First-principles data

Cu₂CdSnSe₂Te₂ (space group Fmm2)
functional: DFT-PBEsol
D(E) averaged from about 0.2 eV below to about 0.2 eV above EF: 0.083 states/eV per atom
Voigt–Reuss–Hill shear modulus: 20.01 GPa
aggregate Young's modulus Y (VRH): 53.65 GPa
Poisson's ratio from the Hill-averaged bulk and shear moduli: 0.341
longitudinal wave velocity of the polycrystalline aggregate: 3.712 km s⁻¹
vt (polycrystal): 1.825 km s⁻¹

CdZnSnO4 (space group Imma)
functional: r2SCAN+rVV10
cell volume per atom: 13 Å³ per atom